Computed values

PBEsol, at the ground state's structure predicts that Ba₄Lu₃HO₇I₂ (I4mm) has an estimated energy separation from the Ce³⁺ 5d state to the conduction band minimum of 0.81 eV.